formula; case; theory; remark; isotropic ²⁹Si hyperfine coupling a [MHz]; axial ²⁹Si hyperfine coupling b (A∥ = a + 2b) [MHz]
4H-SiC; complex of Si-site Be and Si-site Be, 4H polytype, charge -1, spin 1/2, on the hexagonal site of Si and the hexagonal site of Si, about C1 symmetry, nucleus: Si with 4 C at 1.86 to 1.90 Å, 1.86 Å from the atom with the most spin; PBEsol on HSE06 geometries; the isotropic part lacks core polarization; 13.6; 0.34